Computed values

According to DFT-PBEsol, tetragonal SrScIn (P4/nmm) has a C33 of 53.74 GPa, a C44 of 17.70 GPa, an intraband plasma frequency ω$_p$ (isotropic average) of 1.545 eV, a Drude plasma frequency for light polarized in the basal plane of 1.556 eV, an intraband plasma frequency ω$_p$ (E ∥ c) of 1.522 eV and a mean ρ$_0$ × λ over crystal directions of 53.80 10⁻¹⁶ Ω m².